First-principles data

Formula	Space group	Case	Method	Re site moment, m(Re) [μB]	Relaxation volume [Å³]	Shortest rhenium-zirconium distance [Å]
hexagonal zirconium	P63/mmc	substitutional rhenium impurity (Re_{Zr})	r2SCAN	0	-12.1	2.81